Simulation summary

Q: What does HSE06 on r2SCAN+rVV10 geometries give for an unsupported 8-cation-layer (011) slab cleaved from ferroelectric o-Hf0.5Zr0.5O2 (Pca21) (polar axis c, Hf and Zr in alternate planes, at -3% biaxial strain, with 1 × (OH⁻ added on the positive face and H⁺ added on the negative face) per 35 Å² cell) (remark: not checked against measurements)?
A: The γ_surf (mean of both faces, relative to the equally strained crystal and free H2O at 0 K) is 1.0 J m⁻², the energy relative to the bulk monoclinic (P21/c) phase without strain and free H2O at 0 K is 427.4 meV per cation and the energy of the equally strained parent crystal relative to the unstrained bulk monoclinic (P21/c) phase is 141.5 meV per cation.

Q: What does one-shot HSE06 on r2SCAN+rVV10 orbitals and geometries give for a free-standing HfO2 slab (parent phase: antipolar orthorhombic Pbca, orientation: (100), cation layers: 4) (indices based on a 10.0 × 5.2 × 5.0 Å unit cell, bare surfaces) (remark: not checked against measurements; it may have no barrier to the lower form; only metastable)?
A: The γ_surf (mean of both faces) is 2.0 J m⁻² and the relative energy with the bulk monoclinic (P21/c) phase set to zero is 858.3 meV per cation.

Q: What does r2SCAN+rVV10 give for an unsupported 6-cation-layer ZrO2 (110) slab cleaved from the tetragonal P42/nmc phase (3.6 × 3.6 × 5.2 Å cell setting, +1.5% equibiaxial strain, adsorbate-free, no symmetry breaking allowed) (remark: not checked against measurements; keeps its phase only while its symmetry is held)?
A: The γ_surf (mean of both faces, relative to the equally strained crystal) is 2.2 J m⁻², the energy with respect to strain-free monoclinic bulk (P21/c) is 710.8 meV per cation, the energy relative to the most stable structure found for this film is 138 meV per cation and the abs(E_vac(top face) − E_vac(bottom face)) is 0.00 eV.

Task: estimate the r2SCAN+rVV10 on rescaled PBEsol geometries result for the (11-26) facet of Ru (space group P6_3/mmc, no. 194) (vicinal to (0001), no surface reconstruction) (remark: not checked against measurements; run without spin, though a magnetic state lies lower).
Answer: γ_surf 3.8 J m⁻²

Task: estimate the r2SCAN on r2SCAN+rVV10 geometries result for a free-standing (11-20) film of 10 cation layers cut from wurtzite (P63mc) ZnO (with 1 HF taken up on each face per 29 Å² cell) (remark: not checked against measurements).
Answer: γ_surf (mean of both faces, relative to the crystal and free HF at 0 K) 0.4 J m⁻², energy relative to bulk wurtzite (P63mc) and isolated HF at 0 K 74.1 meV per cation and ΔE_ads per HF vs. the bare slab (exothermic if negative) -1.375 eV

Task: estimate the r2SCAN+rVV10 result for brookite TiO2(001) (Pbca, free-standing slab, 6 cation layers) (hkl for a 9.2 × 5.4 × 5.1 Å cell, adsorbate-free, in-plane cell optimized, areas quoted as cleaved) (remark: not checked against measurements).
Answer: γ_surf (mean of both faces) 1.4 J m⁻² and abs(E_vac(top face) − E_vac(bottom face)) 0.00 eV

Task: estimate the RPBE//rev-vdW-DF2 result for the (101) facet of PtSi (space group Pnma, no. 62) (outer planes as cut: Pt/Pt/Pt2/Si at depths of 0.0/0.1/1.6/1.8 Å, axes: 5.7 × 3.6 × 6.0 Å) (remark: not checked against measurements).
Answer: γ_surf (at mid-range chemical potentials) 2.2 J m⁻²

Task: estimate the r2SCAN on r2SCAN+rVV10 geometries result for a free-standing α-Al2O3(0001) slab (corundum, R-3c) with 8 cation layers (indexed in a 4.8 × 4.8 × 13.0 Å basis, double-sided H2O adsorption, 2 per side per 20 Å² cell) (remark: the same calculation in r2SCAN+rVV10 missed its lab check).
Answer: γ_surf (mean of both faces, relative to the crystal and free H2O at 0 K) -0.3 J m⁻² and ΔE_ads per H2O vs. the bare slab (exothermic if negative) -1.335 eV